* bare β-Si3N4(0001), N atom (in C10H29N5Ta; bonded to 2 C and Ta; N-C 1.45 to 1.46 Å, N-Ta 2.06 Å; one of 2 alike) of reacted Ta(NMe2)5 (split into C8H23N4Ta (on N and Si), H (on N) and C2H6N (on Si)), coverage 0.67 per nm²: r2SCAN on r2SCAN+rVV10 geometries (remark: the surface is metastable, as it has a lower form; other products may be lower) Bader charge of N (ground state) -1.18 e, Bader charge of N (with the core hole, counting its charge) -1.16 e, adsorbate's gain of Bader electrons with the core hole (which overstates the charge transfer) 0.24
* BN in F-43m, C on B's site next to interstitial H, charge -2: r²SCAN Bader charge of N (one atom 2.9 Å from the defect's centre) -2.19 e, Bader charge of N (mean over 3 atoms 4.0 Å from the defect's centre) -2.19 e